With r2SCAN+U+rVV10, we obtain for MnNa₂RbBr₆ [P1, no. 1] a mean atoms-in-molecules (AIM) charge on Rb of 0.85 e, a mean atoms-in-molecules (AIM) charge on Na of 0.87 e, a mean atoms-in-molecules (AIM) charge on Mn of 1.40 e and a mean atoms-in-molecules (AIM) charge on Br of -0.67 e.
With r2SCAN, we obtain for Na₃CO₃Cl [R-3c, no. 167] a distance to the convex hull of 17 meV/atom, a cohesive energy Ec of 4.50 eV/atom and a volumetric mass density of 2.41 g/cc.
Calculations on AlGa₆Ag₂ [P-6m2, no. 187] with r2SCAN yield a ρ × λ (worst axis) of 9.21 ×10⁻¹⁶ Ω m².
Calculations on Cu2MgIn2S5 [Cm] with r2SCAN yield a G-modulus of 25.1 GPa, an elastic modulus of 67.1 GPa, a negative ratio of transverse to axial strain of 0.34, a volumetric mass density of 4.18 g/cc, a bulk modulus (K) of 69.6 GPa and an elastic anisotropy (universal index) of 1.1.
Calculations on PdO₂ [P6₃mc, no. 186] with r2SCAN+rVV10 yield a mn* parallel to the (001) plane of 0.79 m_0 and an electron effective mass me* along the c direction of 0.97 m_0.
With r2SCAN, we obtain for ScKFr₂F₆ [Fm-3m, no. 225] a G-modulus of 18.4 GPa, an elastic modulus of 47.5 GPa, a negative ratio of transverse to axial strain of 0.29, a volumetric mass density of 5.38 g/cc, a bulk modulus (K) of 37.2 GPa and an elastic anisotropy (universal index) of 0.28.
With r2SCAN, we obtain for Fe2Co3Ga [P-3m1] a magnetic moment at the Ga site of -0.07 μB.
Calculations on GaRu₆Hf₅ [Immm, no. 71] with r2SCAN yield a Hf-5d N(EF) per eV per Hf atom of 0.13, a Ru-4d N(EF) per eV per Ru atom of 0.15, a Ga-4s N(EF) per eV per Ga atom of 0.031 and a Ga-4p N(EF) per eV per Ga atom of 0.20.
Calculations on Nb₂Sr₃O₈ [R-3m, no. 166] with GW (G0W0@r2SCAN) yield a computed minimum direct band gap of 6.50 eV, a QP renormalization factor Z_VBM of 0.77, a quasiparticle weight at the conduction band minimum of 0.85, a computed Eg (with SOC) of 6.47 eV and a computed lowest direct bandgap including spin-orbit interaction of 6.50 eV.
Calculations on AlMo₃B₄ [Pmmm, no. 47] with r2SCAN yield a volume per atom of 10.2 Å^3/atom.
Calculations on C₉H₆Cd₂Cl₃N₇ [P2₁, no. 4] with r2SCAN+rVV10 yield an energy spacing of the two uppermost valence bands of 0.00 eV.
Calculations on Ag2Cr2AsS6 [C2/m] with r2SCAN yield an electron DOS effective mass of 4.8 m_0, an electron effective density of states (Nc) at 300 K of 2.7e+20 cm⁻³, an energy separation to the next conduction band of the same spin of 0.47 eV, a hole effective mass of 1.4 m_0, a valence-band density-of-states effective mass of 5.4 m_0 and an effective density of states in the valence band at 300 K of 3.1e+20 cm⁻³.
With HSE06, we obtain for PtBa₈Si₂O₁₄ [C2/m, no. 12] a computed energy gap of 3.95 eV.
With r2SCAN+rVV10, we obtain for C12H18N2O2 [C2/c] a volume per atom of 7.8 Å^3/atom.
With r2SCAN, we obtain for α-GaLi₅O₄ an electron band mass of 0.57 m_0.
Calculations on (C₁₂H₁₄N₂)Cl₂ [P-1, no. 2] with HSE06 yield a computed energy gap of 3.29 eV.